First-principles data

[r2SCAN+U+rVV10] PbFeBr₅ [C2/c]: magnitude of the spin contribution to the iron magnetic moment in the presence of SOC = 3.88 Bohr magnetons
[r2SCAN] Y₄Au₃Si [Pmm2]: calculated VBM–CBM gap = 0.00 eV